Calculated properties

1. Zr$_{20}$Sb$_{12}$N$_{3}$I (P$\bar{3}$1m): r²SCAN (remark: with spin-orbit coupling) energy above the convex hull of competing phases 66 meV/atom
2. Sr2ThSi4O12 (P4/nbm), (111) surface: r²SCAN γ$_{surf}$ 1.39 J m⁻²
3. SnGeSe2 (Pmc21): vdW-DF3-opt2 energy barrier for interlayer sliding 6.71 meV/Å²
4. strontium lead oxide (Sr$_{7}$PbO$_{8}$) (Fm$\bar{3}$m): HSE computed band gap including spin-orbit coupling 3.65 eV, crystallographic density D$_{x}$ 5.73 g/cm^3, energy above the convex hull of competing phases 22 meV/atom